formula  system  theory  minimum adsorbate–surface Al–Rh distance [Å]  minimum adsorbate–surface C–Rh distance [Å]  minimum adsorbate–surface O–Rh distance [Å]  d_Al–C of the adsorbed species [Å]  d_Al–H of the adsorbed species [Å]  d_Al–O of the adsorbed species [Å]
Al(hfac)(CH3)2 adsorbed on Rh(100)  hfac: hexafluoroacetylacetonate  rev-vdW-DF2  2.50  2.14  2.13  2.28  2.02  1.93